Compound	Space group	System	Functional	Remark	top zone-centre optical mode [cm-1]
HfGeO4	P-42_1m, #113	+2.4% biaxial strain in (001), no Poisson relaxation	DFT-PBEsol	without LO-TO splitting	754